First-principles data

r²SCAN gives the Al_Cu–Co_Cu defect pair in Cu [#225] (108-site supercell, pair separation 4.38 Å, lattice-site separation 4.37 Å, 2 common host neighbors) (remark: a lower filling of the d orbitals may be missing) an Al site moment, m(Al) of 0.00 μB and a Co site moment, m(Co) of 1.87 μB.